4H-SiC (P63mc), N on C's site next to Ti on Si's site, in its lowest form at each charge by DD-r2SCAN (remark: not checked against measurements) → relaxation volume in charge state +1 with the Fermi level at the valence band maximum 2.2 Å3, V_rel (q = +1, EF = CBM) 2.7 Å3, dΔE_f/dε for (001) in-plane biaxial strain (positive in tension), q = +1, εF = 0 at the VBM -147 meV/%, lowest slope of formation energy vs. tensile strain among defect orientations, uniaxial stress along [100], charge +1, Fermi level at the valence band maximum -76 meV/%, formation energy change per unit tensile strain under [100] uniaxial stress, highest value over orientations, q = +1, EF at the valence band maximum -25 meV/%
F on O's site in amorphous Ga-Zn oxide (Ga:Zn = 2:1), at an O site originally bonded to Ga at 1.82 Å, Ga at 1.95 Å, Zn at 1.98 Å by r2SCAN (remark: a learned potential made the glass; not checked against measurements; one site in one model; includes a lasting rearrangement of the glass) → (−1/+1) thermodynamic transition level below the conduction band edge -0.39 eV
amorphous In-Ga-Zn-O (In:Ga:Zn = 2:1:3), O atom (neighbours Ga at 1.84 Å (which has 4 O), In at 2.01 Å (4 O), In at 2.31 Å (6 O)), defect-free, quenched sample 6 by r2SCAN (remark: not checked against measurements; a learned potential made the glass) → initial-state O 1s binding energy relative to the average for oxygen in the defect-free film 0.07 eV
wurtzite GaN (P63mc), Be on Ga's site next to a vacancy of N, net spin 0 μB at charge +2 and 1 μB at charge +1 by HSE06 + one-dimensional multiphonon theory (remark: one charge is never the lowest (negative U); such values missed their lab check badly, and real capture can be far faster) → direct multiphonon-emission cross section for valence-band hole capture at 300 K, q = +1 5e-18 cm², direct multiphonon-emission cross section for valence-band hole capture at 150 K, q = +1 1e-18 cm², direct multiphonon-emission cross section for valence-band hole capture at 450 K, q = +1 9.4e-18 cm², hole trapping coefficient at 300 K via direct multiphonon emission, trap charge state +1 prior to capture 5e-11 cm³/s, apparent activation energy Eσ for hole capture at charge +1, from the cross-section near 300 K 0.05 eV